octafluorocyclobutane adsorbed on hydroxylated bixbyite In2O3(111), with 3.4 bridging OH per nm² (coverage 0.56 per nm², intact) was studied in r2SCAN+rVV10, where its deformation energy of the substrate equals 0.00 eV, its distortion energy of the adsorbate, E_dist,ads equals 0.02 eV, its interaction energy of the strained adsorbate and surface in the distortion/interaction analysis equals -0.57 eV and its nonlocal dispersion contribution to the adsorption energy equals -0.32 eV. Within r2SCAN+rVV10//rev-vdW-DF2, the reaction CH3CH(CH3)OH* → CH3C(CH3)OH* + H* on Pt(111) (remark: not checked against measurements) is found to have a reaction energy with each species adsorbed separately of -0.39 eV.